Q: What does hybrid DFT (HSE06) give for CaGa2MoO6 [C2/c]?
A: The largest absolute integrated magnetization in any Mo atomic sphere is 1.08 μB.